- hydroxylated (101) surface of α-cristobalite SiO2, 4.9 OH nm⁻², all single silanols, reaction O-AlCl2* + H2O + H2O → O-AlCl(OH)* + HCl + H2O (co-reactant's ligand exchange; following O-H* + AlCl3 → O-AlCl2* + HCl; the grafted Al is bonded to one O and one OH of the surface), surface supercell of 1.63 nm²: ωB97M-V//r2SCAN+rVV10 with a CCSD(T) cluster correction (remark: not checked against measurements) coadsorption energy of the two molecules prior to reaction (negative when bound) -1.48 eV, ΔE_rxn from the separated reactants to the separated products 0.11 eV, pre-desorption reaction energy, from separated reactants to adsorbed products -0.52 eV, combined desorption energy of both gas-phase products 0.63 eV